Computed values

bare TiN(100) surface, reaction MoO2Cl2 → MoO2Cl* + Cl* at a full inhibitor layer of hexanethiol (bound by HexSH → C6H13S* + ½ H2; 5.6 per nm²), 1.78 nm² cell
functional: rev-vdW-DF2//r2SCAN+rVV10
remark: not checked against measurements; from a constrained structure, not a true saddle; the inhibitors move aside, over an unknown barrier; the top may be a constrained point on the way into the layer
apparent activation energy relative to the separated reactants: 1.89 eV
ETS(inhibited) − ETS(uninhibited), each at its best site: 5.14 eV

hydroxylated (1̄11) surface of monoclinic HfO₂, bearing 2.3 terminal and 2.3 bridging OH groups per square nanometre, reaction O-Hf(C5H5)(NMe2)2* + O3 → O-Hf(C5H5)(NMe2)(NMeCH2-OOOH)* (oxidant's insertion; following O-H* + HfCp(NMe2)3 → O-Hf(C5H5)(NMe2)2* + HNMe2; the grafted Hf is bonded to two O of the surface), 1.31 nm² cell
functional: RPBE//r2SCAN+rVV10
remark: not checked against measurements; a barrierless path may exist; a higher saddle may lie on the way; one determinant describes ozone poorly
TS energy vs. separated reactants: 0.30 eV
Ea,rev: 1.66 eV

clean Ru(0001) surface, reaction Ru(EtCp)2 → C14H17Ru* + H* (by C-H scission; Ru(EtCp)2 = bis(ethylcyclopentadienyl)ruthenium) at a full inhibitor layer of ethanethiol (bound by EtSH → C2H5S* + ½ H2; 6.3 per nm²), 1.57 nm² cell
functional: optB88-vdW//r2SCAN+rVV10
remark: not checked against measurements; a higher saddle may lie on the way; an unconfirmed saddle
apparent activation energy relative to the separated reactants: 2.15 eV
ΔE‡ (from the adsorbed state): 3.02 eV
ETS(inhibited) − ETS(uninhibited), each at its best site: 3.83 eV

bare Cu(111), reaction [C6H6N]* + Hf(OiPr)4 → OiPr* + [C6H6N]Hf(OiPr)3 (Hf(OiPr)4 = tetraisopropoxohafnium) at a full inhibitor layer of aniline (bound by aniline → C6H6N* + ½ H2; 5.4 per nm²), less one molecule per cell,, 1.48 nm² cell
functional: optB88-vdW//r2SCAN+rVV10
remark: not checked against measurements; a surface atom is drawn up, over an unknown barrier; an inhibitor lifts off the surface, over an unknown barrier; from a constrained structure, not a true saddle
apparent activation energy relative to the separated reactants: 1.49 eV
ΔE‡ (from the adsorbed state): 2.69 eV

clean W(110) surface, reaction [C2H3O2]* + HfCp(NMe2)3 → NMe2* + [C2H3O2]Hf(C5H5)(NMe2)2* (HfCp(NMe2)3 = (cyclopentadienyl)tris(dimethylamido)hafnium) at a full inhibitor layer of acetic acid (bound by AcOH → C2H3O2* + ½ H2; 7.4 per nm²), less one molecule per cell,, 1.48 nm² cell
functional: r2SCAN+rVV10
remark: not checked against measurements; from a constrained structure, not a true saddle
apparent activation energy relative to the separated reactants: 5.82 eV
ΔE‡ (from the adsorbed state): 6.33 eV

OH-terminated amorphous Al₂O₃ (7.2 OH nm⁻²), reaction [C4H7O2]* + MoCl5 → Cl* + [C4H7O2]MoCl4* at a full inhibitor layer of butanoic acid (bound by nPrCOOH + OH* → C4H7O2* + H2O; 4.5 per nm²), 1.11 nm² cell
functional: HSE06-D3(BJ)//r2SCAN+rVV10
remark: not checked against measurements; from a constrained structure, not a true saddle; one patch of a glass that a learned potential made; the constraint may raise the top; the slab has a lower form
apparent activation energy relative to the separated reactants: 0.25 eV
ΔE‡ (from the adsorbed state): 0.83 eV

OH-terminated amorphous SiO₂ (4.1 OH nm⁻²), reaction [C4H7O2]* + Ru(tmm)(CO)3 → [C4H7O2]Ru(tmm)(CO)2* + CO (Ru(tmm)(CO)3 = tricarbonyl(trimethylenemethane)ruthenium) at a full inhibitor layer of butanoic acid (bound by nPrCOOH + OH* → C4H7O2* + H2O; 3.4 per nm²), less one molecule per cell,, 1.45 nm² cell
functional: optB88-vdW//r2SCAN+rVV10
remark: not checked against measurements; an unconfirmed saddle; one patch of a glass that a learned potential made; the slab has a lower form
apparent activation energy relative to the separated reactants: 0.85 eV
ΔE‡ (from the adsorbed state): 1.65 eV

sp²-bonded amorphous BN, reaction B-N + NH3 → B-NH2 + H-N of one molecule with one B-N bond, mean over 3 typical bonds
functional: rev-vdW-DF2 on r2SCAN+rVV10 geometries
remark: barely checked against measurements; the glass is a bond-switching model; probably about 0.2 eV too low, to judge by coupled cluster on molecules; at some sites the attacked bond doesn't fully break
relative TS energy ΔETS (w.r.t. the gas-phase reactant and guest-free glass): 1.69 eV

amorphous Si₃N₄ with surface densities of 4.3 NH₂ and 4.3 NH per nm², reaction N-H* + HfCp(NMe2)3 → N-Hf(C5H5)(NMe2)2* + HNMe2 (HfCp(NMe2)3 = (cyclopentadienyl)tris(dimethylamido)hafnium) at a full inhibitor layer of 2,2,6,6-tetramethyl-3,5-heptanedione (enol) (bound by Hthd + NH2* → C11H19O2* + NH3; 1.7 per nm²), less one molecule per cell,, 1.16 nm² cell
functional: optB88-vdW//r2SCAN+rVV10
remark: not checked against measurements; its edge-sharing tetrahedra may be unusually reactive; one patch of a glass that a learned potential made; the reference layer relaxed to a lower form; the slab has a lower form
apparent activation energy relative to the separated reactants: -0.20 eV
ΔE‡ (from the adsorbed state): 1.02 eV
ETS(inhibited) − ETS(uninhibited), each at its best site: 0.41 eV
energy of the adsorbed products relative to the separated reactants: -0.55 eV
ΔEr for non-interacting reactants going to non-interacting products: -0.72 eV

OH-terminated amorphous Ta₂O₅ (4.7 OH nm⁻²), reaction O-H* + MoO2Cl2 → O-MoOCl2(OH)* at a full inhibitor layer of trimethoxy(propyl)silane (bound by Si(nPr)(OMe)3 + H* → SiC5H13O2* + CH4O; 1.6 per nm²), 1.27 nm² cell
functional: ωB97M-V//r2SCAN+rVV10
remark: not checked against measurements; one patch of a glass that a learned potential made; the slab has a lower form
apparent activation energy relative to the separated reactants: 0.44 eV
ΔE‡ (from the adsorbed state): 1.38 eV
ETS(inhibited) − ETS(uninhibited), each at its best site: 1.80 eV
energy of the adsorbed products relative to the separated reactants: -0.89 eV

a-HfSiO₄, reaction Hf-O + H2O → Hf-OH + H-O of one molecule with one Hf-O bond, at one 2.24 Å bond picked as typical, with the attacked Hf bonded to 6 O, and the leaving O to 1 Si and 2 Hf at angles of 104° and 127° to the bond
functional: r2SCAN on r2SCAN+rVV10 geometries
remark: barely checked against measurements; a learned potential made the glass; other bonds change too; probably about 0.2 eV too low, to judge by coupled cluster on molecules; the search is unsure in glasses with a metal; the attacked bond doesn't fully break
relative TS energy ΔETS (w.r.t. the gas-phase reactant and guest-free glass): 0.49 eV

hydrogenated amorphous silicon carbide (a-SiC:H, 42 at.% H, Si₄₀C₄₄H₆₀ cell), reaction Si-CH3 + HF → Si-F + CH4 of one molecule with one Si-CH3 bond, mean over 3 typical bonds
functional: r2SCAN on r2SCAN+rVV10 geometries
remark: barely checked against measurements; the glass is a bond-switching model; probably about 0.2 eV too low, to judge by coupled cluster on molecules
relative TS energy ΔETS (w.r.t. the gas-phase reactant and guest-free glass): 1.75 eV
activation energy relative to the molecule's lowest-energy state next to the bond: 1.71 eV